First-principles data

Recoil-free γ-ray resonance absorption by gold-197 in RbAu (#221) was studied in r2SCAN, where its QS(Au) equals 0.00 mm/s.
Within r2SCAN, the 197Au Mössbauer spectrum of Mg3AuN (Pm-3m) is found to have a QS(Au) of 0.00 mm/s.
Recoil-free γ-ray resonance absorption by gold-197 in MgAgAuIn (#216) was studied in r2SCAN, where its QS(Au) equals 0.00 mm/s.
Within r2SCAN, the 197Au Mössbauer spectrum of PdAuSi (F-43m) is found to have a QS(Au) of 0.00 mm/s.
The 197Au Mössbauer spectrum of Y2RuAu (Fm-3m) was studied in r2SCAN, where its QS(Au) equals 0.00 mm/s.
Within r2SCAN+rVV10, recoil-free γ-ray resonance absorption by gold-197 in Ba$_2$AuAs (#225) is found to have a QS(Au) of 0.00 mm/s.
The 197Au Mössbauer spectrum of Ba2Sr6PdAu (Fm-3m) was studied in r2SCAN, where its QS(Au) equals 0.00 mm/s.
Within r2SCAN, recoil-free γ-ray resonance absorption by gold-197 in RhPdAuSn (#216) is found to have a QS(Au) of 0.00 mm/s.
Within r2SCAN, recoil-free γ-ray resonance absorption by gold-197 in Ni$_5$AuSe$_8$ (#216) is found to have a QS(Au) of 0.00 mm/s.
Within r2SCAN, the 197Au Mössbauer spectrum of CsCl-type TmAu (Pm-3m) is found to have a QS(Au) of 0.00 mm/s.
Recoil-free γ-ray resonance absorption by gold-197 in Sc$_2$AuZn (#225) was studied in r2SCAN, where its QS(Au) equals 0.00 mm/s.
Recoil-free γ-ray resonance absorption by gold-197 in B2 AuCd (#221) was studied in r2SCAN, where its QS(Au) equals 0.00 mm/s.
Recoil-free γ-ray resonance absorption by gold-197 in YAu$_2$Sn (#225) was studied in r2SCAN, where its QS(Au) equals 0.00 mm/s.
197Au Mössbauer spectroscopy of AuSr3N (Pm-3m) was studied in r2SCAN+rVV10, where its QS(Au) equals 0.00 mm/s.